DFT results

YAg7Al5 (space group C2), neutral Ag-on-Al antisite (site 2 of 3), 26-atom cell, from the pure elements by MS0 (remark: doubtful: it includes the strain energy of another functional's geometry) -> defect formation energy 0.3 eV